Calculated properties

[DFT-HSE06] GaPoBr (space group P21/c), interstitial H: (+/-) thermodynamic transition level above the valence band edge = 1.22 eV, (+/-) thermodynamic transition level below the conduction band edge = 0.97 eV
[r²SCAN+rVV10] mitrofanovite Pt₃Te₄ (space group R3̄m), dilute Al solute (remark: it replaces Te): enthalpy of dissolution per solute atom at saturation = 1.68 eV, solute misfit volume = 0.6 Å³ per solute atom
[DFT-r2SCAN] EuMoO₄F (space group P2₁/c), (001) facet, outermost layer O, subsurface F (out of OF), O (out of OF) and Mo: surface relaxation Δz of the outer O atoms (relative to the slab center, outward positive) = 0.03 Å
[r²SCAN+rVV10 with HSE06 band edges] ScSbTe₃ (space group Pnma), chromium at the scandium position, Δμ at the growth limit of lowest defect ΔH_f: defect formation energy at mid-gap = 0.15 eV